Computed values

With r2SCAN+rVV10, we obtain for cementite-type Cr3C(011) grown on aragonite-type LaBO3(100) a shortest distance across the interface of 2.03 Å and an interface dipole (ID) of 1.54 eV.

With r2SCAN+rVV10, we obtain for rhombohedral MgCN2(01-12) grown on SiO2(101) (P41212), fit 2 a shortest distance across the interface of 1.76 Å.

With r2SCAN+rVV10, we obtain for hexagonal La(0001) grown on monoclinic YTaO4(001) a shortest distance across the interface of 2.32 Å and an interface dipole (ID) of -0.254 eV.

Calculations on pyrochlore Ca2Ta2O7(100) grown on rhombohedral LaAlO3(01-12), fit 3 with r2SCAN+rVV10 yield a shortest distance across the interface of 1.86 Å.